According to r²SCAN, a (0001)-oriented surface of Hf3CdC2 (hafnium cadmium carbide) (P63/mmc) has a surface energy of 1.58 J/m².
According to r2SCAN+rVV10, the (0001) surface of 1T-TiSeS (P3m1) has a surface energy of 0.18 J/m².
According to r2SCAN+rVV10, Ga5As3Te3(110) (Cm) (remark: may be polar) has a surface energy of 0.70 J/m².
According to r²SCAN, the (211) surface of AgBS2 (I-42d) has a surface energy of 0.33 J/m².